DFT results

crystal & case & functional & remark & result \\
\hline
amorphous InGaZnO4 (cooled at 3 K/ps) & O atom (bonded to 1 In and 2 Ga; 2.62 Å from the defect) at an O vacancy holding one H (charge -1; as H on metal; the missing O was bonded to 3 In; nearest metals In at 1.9 Å, In at 1.9 Å, In at 2.0 Å, Zn at 2.9 Å and Ga at 3.5 Å) & HSE06 on r2SCAN geometries & such values missed their lab check; a learned potential made the glass; metals trap two of the electrons, and in HSE06 such forms are almost never as stable as charge +1; includes a lasting rearrangement of the glass & quadrupole coupling C_Q of ¹⁷O 5.54 MHz \\
amorphous SiO₂ with a surface OH density of 4.1 nm⁻² & band of the rock of CH3 bonded to N (the 3rd highest in wavenumber of 4 such; one mode per cell) at the reacting site before the step O-H* + O-SiMe2(NMe2)* → (O)2SiMe2* + HNMe2 (earlier: SiMe2(NMe2)2 binds at O-H and loses NMe2 as HNMe2), cell area 1.5 nm² & PBEsol & such values missed their lab check in r2SCAN+rVV10; one small patch, and a learned potential made the glass & harmonic wavenumber 1069 cm-1 \\